Simulation summary

Crystal & System & Method & Remark & Segregation energy from its most stable form, which pushes one Co off its site into an interstice, in bulk CoSi2 (negative if bound) (most stable site) [eV] \\
\hline
interstitial F at the coincidence interface of Si-terminated CoSi2(111) with bcc Ta(110) & one solute atom per 1.22 nm², matched at 5:8 surface cells, rotated by 24.7°, Ta strained by 0.5% and -1.5% & PBEsol & not checked against measurements; an idealized interface, with no sites tried inside the Ta & -0.97 \\